Task: estimate the r2SCAN+rVV10 result for the short-circuited Pt/o-Hf0.5Zr0.5O2/Pt heterostructure (polar Pca2_1 phase, all layers (111)-oriented) (single-domain ordered-alloy film of 6 cation layers, abrupt interfaces, fcc-Pt coherently strained to the film, cubic fluorite as the polarization reference) (remark: the same calculation in HSE06 missed its lab check; an electrode reconstructed).
Answer: Φn (P pointing away from the interface) 2.40 eV, EC − EF at the interface that the polarisation points towards 2.41 eV, φBp at the interface where P points from the electrode into the film 2.19 eV and hole barrier Φh at the interface with positive bound polarization charge 2.18 eV

Task: estimate the PBE0-D3(BJ)//ωB97X-D3(BJ) result for the gas-phase DEA reaction NFCl + e⁻ → NF⁻ + Cl (remark: not checked against measurements).
Answer: thermochemical threshold Eth(0 K) 1.99 eV

Task: estimate the r2SCAN+rVV10 result for Ag_5 on single-layer WSe2 (putative global minimum, unreacted with the surface) (remark: this method missed its lab check; the program warned about an electronic state; the flat form isn't level).
Answer: −E_form per atom of the adsorbed cluster, relative to isolated adatoms (positive = stable) 1.04 eV, binding energy of one atom to the rest of the adsorbed cluster, relative to an isolated adatom (positive if bound) 1.42 eV, formation energy per metal atom (reference: bulk metal) 1.43 eV, Eb = (E_slab + n E_atom − E_cluster/slab)/n 1.75 eV and dissociation energy into adsorbed 3-atom and 2-atom clusters 1.71 eV

Task: estimate the r2SCAN-D4//ωB97X-D3(BJ) result for the gas-phase dissociation GeH2(PMe3) → GeH2 + PMe3 (remark: not checked against measurements).
Answer: bond dissociation energy D_0 1.68 eV

Task: estimate the r2SCAN result for an O atom (bonded to 2 In and 1 Ga; 3.00 Å from the defect) at an O vacancy holding one H (charge +1; as H on metal; the missing O was bonded to 1 In and 2 Ga; nearest metals Ga at 1.5 Å, Ga at 2.0 Å, In at 2.5 Å, In at 3.2 Å and Ga at 3.6 Å) in amorphous InGaZnO4 (cooled at 3 K/ps) (remark: not checked against measurements; a learned potential made the glass; includes a lasting rearrangement of the glass; without the cell's charged background, about 0.2 eV higher per unit of positive charge; with the core hole its sign may differ).
Answer: initial-state oxygen 1s core-electron binding energy minus its mean value in the film without defects 0.02 eV and change in the atom's initial-state O 1s binding energy on introducing the defect 0.20 eV

Q: What does r2SCAN+rVV10//rev-vdW-DF2 give for the reaction Hf(NH2)Cl* → Hf(NH)Cl* + H* on Hf/N-terminated HfN(100) (remark: this method puts whole depositions too far uphill; the program warned about an electronic state)?
A: The reaction energy for separately adsorbed reactants and products is -0.53 eV.

Q: What does r2SCAN+rVV10 give for the reaction [C2H3O2]* + Ru(tmm)(CO)3 → [C2H3O2]Ru(tmm)(CO)2* + CO (Ru(tmm)(CO)3 = tricarbonyl(trimethylenemethane)ruthenium) at a full inhibitor layer of acetic acid (bound by AcOH → C2H3O2* + H*; 3.2 per nm²), less one molecule per cell, on bare TiSi2(001) in the C54 phase (1.57 nm² of surface per supercell) (remark: not checked against measurements; an unconfirmed saddle; the slab has a lower form)?
A: The transition-state energy relative to the separated reactants is 0.43 eV and the activation energy Ea referenced to the adsorbed state is 1.15 eV.

Q: What does r2SCAN give for N on O's site in amorphous In-Ga oxide (In:Ga = 1:1) (at an O site originally bonded to Ga at 1.84 Å, Ga at 1.85 Å, In at 2.18 Å) (remark: a learned potential made the glass; not checked against measurements, and a related check on crystals missed; one site in one model)?
A: The O-vacancy filling reaction energy vs. ½N2 (q_empty = 0, q_filled = -1, EF at CBM, favorable below zero) is 0.07 eV and the O-vacancy filling reaction energy vs. ½N2 (q_empty = +2, q_filled = -1, EF at CBM, favorable below zero) is -0.24 eV.

Q: What does r2SCAN+rVV10 give for Li-doped wurtzite Zn0.67Mg0.33O with 4.17% cation substitution and compensating O vacancies on 2.08% of O sites (cell and ions relaxed to zero stress, single Zn30Mg16Li2O47 SQS cell)?
A: The effective coordination number (ECN) of O is 4.0 and the mean bond length at O sites is 1.963 Å.

Q: What does r2SCAN + a Boltzmann size-effect model give for LiRhGa2 in Fm-3m ((110) top surface, current in that plane and perpendicular to [1-10], single crystal with fully diffuse surfaces) (remark: not checked against measurements; its bulk resistivity comes from a calculation that missed its lab check)?
A: The film resistivity ρ at t = 5 nm, T = 295 K is 24.1 uOhm cm, the film resistivity ρ at t = 10 nm, T = 295 K is 20.4 uOhm cm and the film resistivity ρ at t = 20 nm, T = 295 K is 18.4 uOhm cm.

Task: estimate the r2SCAN-D4//ωB97X-D3(BJ) result for the gas-phase dissociation CoHCl2 → CoHCl + Cl (remark: not checked against measurements).
Answer: bond dissociation energy D_0 3.28 eV

Q: What does r2SCAN-D4//ωB97X-D3(BJ) give for the EI fragmentation Mg(CF3)Cl + e⁻ → [CF3]⁺ + MgCl + 2e⁻ (gas phase) (remark: not checked against measurements)?
A: The thermochemical threshold Eth(0 K) is 11.60 eV.

Q: What does r2SCAN give for an In atom (bonded to 6 O; 3.94 Å from the defect) at an O vacancy holding two H (charge +2; as one H on metal and a hydroxyl; the missing O was bonded to 3 In and 1 Zn; nearest metals Zn at 1.9 Å, In at 2.1 Å, In at 2.2 Å, In at 2.4 Å and In at 3.6 Å) in amorphous multicomponent oxide with In, Ga and Zn cations in a mole ratio of 4:1:1 (remark: not checked against measurements; a learned potential made the glass; without the cell's charged background, about 0.2 eV higher per unit of positive charge; with the core hole its sign may differ)?
A: The initial-state indium 1s core-electron binding energy minus its mean value in the film without defects is -0.05 eV and the change in the atom's initial-state In 1s binding energy on introducing the defect is 0.17 eV.

Task: estimate the HSE06 on r2SCAN+rVV10 geometries result for the rock-salt phase of Al0.75Sc0.25N containing 6.25 at.% Be (cation basis) with a compensating N-site vacancy fraction of 2.08% (cell and ions relaxed to zero stress, single Al33Sc12Be3N47 SQS cell) (remark: this method missed its lab check).
Answer: calculated energy gap (counting any defect levels) 2.40 eV

Task: estimate the RPBE//rev-vdW-DF2 result for CH3CH2CHCH2 adsorbed on Si-terminated PtSi(011) (axes b < a < c) (remark: the same calculation in rev-vdW-DF2 missed its lab check on binding energies).
Answer: harmonic ΔG_ads at 200 °C, 10 Pa 0.42 eV, harmonic ΔG_ads at 300 °C, 10 Pa 0.70 eV and harmonic ΔG_ads at 400 °C, 10 Pa 0.98 eV

Q: What does HSE06 on r2SCAN geometries give for the 90° Shockley partial in Si in Fd-3m (Burgers vector 1/6⟨112⟩, line along ⟨110⟩, glide plane (111), core structure: glide set, with the single-period reconstruction, dipole array with cores 19 Å apart) (remark: the same calculation in r2SCAN missed its lab check)?
A: The E_core − E_core(lowest structure in r2SCAN) is 0.059 eV/Å.

Q: What does PBEsol on r2SCAN geometries give for the gold interstitial (Au_{i}) in WN in Pm-3m (remark: not checked against measurements)?
A: The Au defect formation energy (reference: elemental bulk Au) is 5.19 eV.

Task: estimate the HSE06 result for wurtzite AlN with Li on 12.5% of the cation sites and Ta on 12.5% of the cation sites (stress-free, one quasi-random Al36Li6Ta6N48 cell) (remark: not checked against measurements).
Answer: lattice parameter a 3.206 Å and lattice constant c 4.863 Å

Task: estimate the rev-vdW-DF2//r2SCAN+rVV10 result for the reaction HfCp(NMe2)3 → C11H22HfN3* + H* (by C-H scission; HfCp(NMe2)3 = (cyclopentadienyl)tris(dimethylamido)hafnium) at a full inhibitor layer of CF3COOH (bound by CF3COOH → C2O2F3* + ½ H2; 6.3 per nm²) on pristine Ru(0001) (1.57 nm² of surface per supercell) (remark: not checked against measurements; from a constrained structure, not a true saddle; the adsorbed precursor is ionized, so this holds only at about one per cell; the inhibitors move aside, over an unknown barrier).
Answer: activation energy Ea referenced to the adsorbed state 5.66 eV

Q: What does r2SCAN+rVV10 give for polar orthorhombic (Pca21) HfO2 with Sc on 3.12% of the cation sites and Nb on 3.12% of the cation sites (zero stress, single Hf30ScNbO64 SQS, homogeneous polarization switching via Pbcm, O ions crossing the cation planes) (remark: this method missed its lab check; real films switch at far lower fields)?
A: The intrinsic coercive field from the maximum slope of the switching path, forward is 17.3 MV/cm and the intrinsic Ec from the steepest slope of the path (backward) is 17.2 MV/cm.

Q: What does r2SCAN give for aluminum-site molybdenum (Mo_{Al}) in CuAu-I Ga0.5Al0.5As (chemically ordered alloy) (remark: this charge state isn't settled)?
A: The Mo–As nearest-neighbour bond length for charge 0 is 2.46 Å and the off-centre displacement of the Mo atom at charge 0 is 0.03 Å.

Task: estimate the rev-vdW-DF2//r2SCAN+rVV10 result for the reaction OH* + EtSH → SEt* + H2O (EtSH = ethanethiol) on a-HfO2 with a surface OH coverage of 6.7 per nm² (1.19 nm² of surface per supercell) (remark: r2SCAN+rVV10 missed its lab check on barriers; an approximate top, which may be no true saddle; one patch of a glass that a learned potential made).
Answer: activation energy Ea referenced to the adsorbed state 0.39 eV and transition-state energy relative to the separated reactants -0.42 eV

Task: estimate the HSE06 result for carbon-site oxygen (O_{C}) in 4H-SiC (most stable geometry for each charge state) (remark: not checked against measurements).
Answer: minimum principal component of the elastic dipole tensor for q = 0 (positive = expansive) -8.9 eV, second-largest principal component of the elastic dipole tensor for charge state 0 (positive if the defect expands the lattice) 2.8 eV and highest principal component of the elastic dipole tensor, P_max (charge state 0, positive for expansion of the host) 16.8 eV

Q: What does B2GP-PLYP-D3(BJ)//ωB97X-D3(BJ) give for gaseous SiH3(SH) (name: (sulfanyl)silane) (remark: not checked against measurements; the ion is at best metastable)?
A: The AEA is -0.59 eV and the vertical electron detachment energy of the anion is 1.09 eV.

Task: estimate the transition-state theory on ωB97M-V//r2SCAN+rVV10 result for the reaction [C2H3O2]* + MoO2Cl2 → Cl* + [C2H3O2]MoO2Cl at a full inhibitor layer of acetic acid (bound by AcOH + NH2* → C2H3O2* + NH3; 4.3 per nm²), less one molecule per cell, on a-Si3N4 with 4.3 NH2/nm² and 4.3 NH/nm² (in-plane cell area 1.16 nm², pressure of the gas 10 Pa) (remark: not checked against measurements; from a constrained structure, not a true saddle; its edge-sharing tetrahedra may be unusually reactive; one patch of a glass that a learned potential made; the slab has a lower form; with estimated vibrations).
Answer: log10 of the net rate per site in s⁻¹ at 250 °C, ignoring competing reactions -6.0, log10 of the net rate per site in s⁻¹ at 400 °C, ignoring competing reactions -4.6 and log10 of the net rate per site in s⁻¹ at 550 °C, ignoring competing reactions -3.9

Q: What does LC-ωPBE-D3(BJ)/SMD//B3LYP-D4 with no outer waters give for [In(NH3)4(H2O)2]³⁺(aq) + NH3(aq) ⇌ [In(NH3)5(H2O)]³⁺(aq) + H2O (remark: the same calculation in ωB97M-V/SMD missed its lab check; the method's mean absolute error on like measurements is 8.8 log units)?
A: The lg K for complex formation at 25 °C is 4.8.

Task: estimate the PBE0-D3(BJ)/SMD//B3LYP-D4 result for Si-H scission by F⁻(aq) (SiGe model cluster: SiH2(GeH3)-H) (associative pathway, 3 additional explicit waters, etchant concentration 1 mol/L) (remark: this method missed its lab check).
Answer: ΔG‡(25 °C, largest rise from reactants or any earlier minimum) 108.7 kJ mol⁻¹ and base-10 logarithm of the per-bond Eyring rate in s⁻¹ at 25 °C and an etchant concentration of 1 mol L⁻¹ -6.2

Task: estimate the rev-vdW-DF2 result for substitutional Si on the Ni site 3.8 Å below the Ni-terminated δ-Ni2Si(100) surface (cell edges b₀ < a₀ < c₀, Si sits off the site in the optimized structure) (remark: this method missed its lab check on pure metals; the clean slab may be magnetic; run without spin, though it may be magnetic; a host atom moved far off its site).
Answer: E_f(Si_Ni) vs. solid Si and FM bulk Ni 0.66 eV

Q: What does RPBE//rev-vdW-DF2 give for the reaction TiCpCl3* + H* → TiCpCl2* + HCl* on Al-terminated Al3Ti(110) (remark: this method puts whole depositions too far uphill)?
A: The reaction energy for separately adsorbed reactants and products is 0.65 eV.

Task: estimate the transition-state theory on rev-vdW-DF2//r2SCAN+rVV10 result for the reaction [C6H13S]* + Ru(tmm)(CO)3 → [C6H13S]Ru(tmm)(CO)2* + CO (Ru(tmm)(CO)3 = tricarbonyl(trimethylenemethane)ruthenium) at a full inhibitor layer of hexanethiol (bound by HexSH → C6H13S* + ½ H2; 5.6 per nm²), less one molecule per cell, on TiN(100) (clean surface) (in-plane cell area 1.78 nm², pressure of the gas 10 Pa) (remark: not checked against measurements; a higher saddle may lie on the way; an unconfirmed saddle; its electronic state is in doubt; other bonds change too; with estimated vibrations).
Answer: log10 of the net rate per site in s⁻¹ at 150 °C, ignoring competing reactions -35.7, log10 of the net rate per site in s⁻¹ at 250 °C, ignoring competing reactions -29.3 and log10 of the net rate per site in s⁻¹ at 350 °C, ignoring competing reactions -25.0

Q: What does RPBE//rev-vdW-DF2 give for cyclo[C(CHCH3)CCHCHCH]* → cyclo[C(CCH3)CCHCHCH]* + H* on Ni/Si-terminated NiSi(111)?
A: The activation energy (Ea) relative to the adsorbed reactant state is 1.03 eV.

Task: estimate the DD-RSH-CAM result for the hydrogen interstitial (H_{i}) in GaP.
Answer: H–P nearest-neighbour bond length for charge +1 1.42 Å and H–Ga nearest-neighbour bond length for charge -1 1.75 Å